Computed values

- C28H24Cd2N6O12 [P-1, triclinic]: r²SCAN+rVV10 E(VB) − E(VB−1) 0.15 eV
- CsZnCrCl6 [P312, trigonal]: r²SCAN+U+rVV10 electron effective mass in the ab plane 42 m0
- La2CuPuS5 [Cmc21]: r2SCAN magnetic polarization J 0.29 T, degree of spin polarisation at the Fermi energy 90 %
- spinel ZnFeCrO4 [Imma, orthorhombic]: r²SCAN+U me* 2.50 m0
- CaLa2MgN [P4/mmm, tetragonal]: r²SCAN+rVV10 interband imaginary permittivity ε″ at 0.5 eV 47, interband imaginary permittivity ε″ at 0.75 eV 25, interband imaginary permittivity ε″ at 1 eV 17, interband imaginary permittivity ε″ at 1.25 eV 11, interband imaginary permittivity ε″ at 1.5 eV 11, interband imaginary permittivity ε″ at 2 eV 12
- Rb2CuIrCl6 [P-3m1], 193Ir Mössbauer spectrum: r²SCAN+rVV10 Ir isomer shift relative to Ir metal -2.18 mm/s
- MgHg(SeO4)2 [C2/m]: r²SCAN shifted to the HSE06 gap static refractive index n(0) 1.78, electronic dielectric constant 3.17, refractive index at 589 nm 1.81, birefringence Δn at long wavelengths 0.059, birefringence at 589 nm 0.064, Abbe's number 38
- YNi3Sn2 [P-62m, hexagonal]: r2SCAN nearest-neighbour Ni–Sn distance 2.47 Å, nearest-neighbour Y–Ni distance 3.00 Å